Simulation summary

Crystal; Functional; Remark; Result
the gas-phase ligand exchange Sn(CH3)Cl + Al(CH3)3 → Sn(CH3)2 + Al(CH3)2Cl; collision-limit rate theory on ωB97M-V//ωB97X-D3(BJ); "not checked against measurements; no saddle was found, and the real rate may be far lower"; "upper limit to log10 of the reaction efficiency k/k_coll at 300 °C (high-pressure limit) -0.1; upper limit to log10 of the reaction efficiency k/k_coll at 400 °C (high-pressure limit) -0.1"
gas-phase ligand exchange TiHCpCl2 + BH3 → TiH2CpCl + BH2Cl; collision-limit rate theory on ωB97M-V//ωB97X-D3(BJ); "not checked against measurements; no saddle was found, and the real rate may be far lower; the pair may be trapped as a complex"; "upper limit to log10 of the reaction efficiency k/k_coll at 100 °C (high-pressure limit) -11.3; upper limit to log10 of the reaction efficiency k/k_coll at 200 °C (high-pressure limit) -8.7; upper limit to log10 of the reaction efficiency k/k_coll at 300 °C (high-pressure limit) -7.0; upper limit to log10 of the reaction efficiency k/k_coll at 400 °C (high-pressure limit) -5.9"
the gas-phase protolysis Sc(CH3O)2Br + CH3OH → Sc(CH3O)3 + HBr; collision-limit rate theory on ωB97M-V//ωB97X-D3(BJ); "this method missed its lab check on rates; no saddle was found, and the real rate may be far lower"; "upper limit to log10 of the reaction efficiency k/k_coll at 100 °C (high-pressure limit) -7.3; upper limit to log10 of the reaction efficiency k/k_coll at 200 °C (high-pressure limit) -5.9; upper limit to log10 of the reaction efficiency k/k_coll at 300 °C (high-pressure limit) -5.0; upper limit to log10 of the reaction efficiency k/k_coll at 400 °C (high-pressure limit) -4.3"
reaction of Sn(NH₂)₃Cl with NH₃ to form Sn(NH₂)₄ and HCl in the gas phase; collision-limit rate theory on ωB97M-V//ωB97X-D3(BJ); "this method missed its lab check on rates; no saddle was found, and the real rate may be far lower"; "upper limit to log10 of the reaction efficiency k/k_coll at 100 °C (high-pressure limit) -13.8; upper limit to log10 of the reaction efficiency k/k_coll at 200 °C (high-pressure limit) -11.0; upper limit to log10 of the reaction efficiency k/k_coll at 300 °C (high-pressure limit) -9.2; upper limit to log10 of the reaction efficiency k/k_coll at 400 °C (high-pressure limit) -7.8"
the gas-phase abstraction Al(N(CH3)2)3 + Br → Al(CH3NCH2)(N(CH3)2)2 + HBr; collision-limit rate theory on ωB97M-V//ωB97X-D3(BJ); "no saddle was found, and the real rate may be far lower; the pair may be trapped as a complex"; "upper limit to log10 of the reaction efficiency k/k_coll at 100 °C (high-pressure limit) -0.4; upper limit to log10 of the reaction efficiency k/k_coll at 200 °C (high-pressure limit) -0.1; upper limit to log10 of the reaction efficiency k/k_coll at 300 °C (high-pressure limit) -0.1"
the gas-phase ligand exchange TiH3F + BH3 → TiH4 + BH2F; collision-limit rate theory on ωB97M-V//ωB97X-D3(BJ); "not checked against measurements; no saddle was found, and the real rate may be far lower; the pair may be trapped as a complex"; "upper limit to log10 of the reaction efficiency k/k_coll at 100 °C (high-pressure limit) -13.1; upper limit to log10 of the reaction efficiency k/k_coll at 200 °C (high-pressure limit) -10.4; upper limit to log10 of the reaction efficiency k/k_coll at 300 °C (high-pressure limit) -8.6; upper limit to log10 of the reaction efficiency k/k_coll at 400 °C (high-pressure limit) -7.3"